Computed values

interstitial Ni impurity in hydrogenated silicon carbonitride dielectric (amorphous SiCN:H, [H] = 21 at.%), charge 0, mean over cells' lowest sites by PBEsol on r2SCAN geometries (remark: not checked against measurements; the glass is a bond-switching model; the guest binds to a flaw of the glass in some cells; the glass settled further in some cells) → heat of solution relative to bulk Ni 0.54 eV, solution energy (atomic Ni reference) -4.92 eV